DFT results

At the optB88-vdW level, a (110)-oriented slab of CdPtY (~8 Å thick, outermost Cd replaced by Zn) shows an electronic DOS in a window of about ±0.2 eV centered on the Fermi energy of 0.603 states/eV per atom.

According to DFT (r2SCAN), hexagonal SnPt (10-10) (10.7 Å slab) has an electronic DOS in a window of about ±0.2 eV centered on the Fermi energy of 0.389 states/eV per atom.

According to r2SCAN+rVV10, hcp Tc (10-10) (7.1 Å slab) has an electronic DOS in a window of about ±0.2 eV centered on the Fermi energy of 1.038 states/eV per atom.

According to PW91, a (001)-oriented slab of TiSi2 (thickness: approx. 7 Å) has an electronic DOS in a window of about ±0.2 eV centered on the Fermi energy of 0.454 states/eV per atom.

At the PBEsol+SOC level, hexagonal close-packed Ru (0001) (12.9 Å slab) shows an electronic DOS in a window of about ±0.2 eV centered on the Fermi energy of 1.031 states/eV per atom.

At the DFT (PBEsol) level, Hf5C2N3 (110) [I4/mmm] (9.1 Å slab) shows an electronic DOS in a window of about ±0.2 eV centered on the Fermi energy of 0.199 states/eV per atom.

According to DFT (PBE), a (11-20)-oriented slab of Ti (~9 Å thick, outermost Ti replaced by Nb) has an electronic DOS in a window of about ±0.2 eV centered on the Fermi energy of 1.627 states/eV per atom.

According to DFT (PBEsol), beta-brass (ZnCu) has an electronic DOS in a window of about ±0.2 eV centered on the Fermi energy of 0.245 states/eV per atom and a ⟨v_F⟩ of 13.53 10⁵ m/s.

According to DFT (LDA), Fe3PtNi2 [Cmmm] has an electronic DOS in a window of about ±0.2 eV centered on the Fermi energy of 0.646 states/eV per atom, a DOS spin polarization near E_F of -46.90 % and a maximum spin magnetic moment on a single atom of 2.778 Bohr magnetons.

At the rev-vdW-DF2 level, Cu2LaGe2 (100) [I4/mmm] (6.4 Å slab) shows an electronic DOS in a window of about ±0.2 eV centered on the Fermi energy of 0.570 states/eV per atom.

At the DFT (PBEsol) level, Ga2CdPdSr (100) [P4/nmm] (6.6 Å slab) (remark: doubtful) shows an electronic DOS in a window of about ±0.2 eV centered on the Fermi energy of 0.557 states/eV per atom.

According to DFT (LDA), hcp Au (0001) [P63/mmc] (7.3 Å slab) (remark: doubtful) has an electronic DOS in a window of about ±0.2 eV centered on the Fermi energy of 0.285 states/eV per atom.